When CH3CH2I* → CH2CH2I* + H* on Ru(0001) at a DMPD precoverage of 1.3 nm⁻² (1.59 nm² cell, dmpd: 2,4-dimethylpentadienyl) is calculated with harmonic transition-state theory on optB88-vdW//rev-vdW-DF2 (remark: the same calculation in rev-vdW-DF2 missed its lab check on clean surfaces' barriers; the saddle is mainly another motion than the bond's breaking; may be too fast, as any rise to the separated fragments isn't counted; a reactant or product has no intact minimum; further bonds break past the saddle), the log10(k1/s⁻¹), forward step, T = 200 °C is 11.3, the log10(k1/s⁻¹), forward step, T = 300 °C is 11.6 and the log10(k1/s⁻¹), forward step, T = 400 °C is 11.8.

When the reaction AlH3(N(CH3)3)* → AlH3* + N(CH3)3* on Al-terminated RuAl(100) precovered with 2.5 Me-amd per nm² (1.61 nm² cell, Me-amd: N,N'-dimethylacetamidinate) is calculated with harmonic transition-state theory on RPBE//rev-vdW-DF2 (remark: only an estimate, as no saddle converged; may be too fast, as any rise to the separated fragments isn't counted), the log10(k1/s⁻¹), forward step, T = 200 °C is 13.0, the log10(k1/s⁻¹), forward step, T = 300 °C is 13.1 and the log10(k1/s⁻¹), forward step, T = 400 °C is 13.1.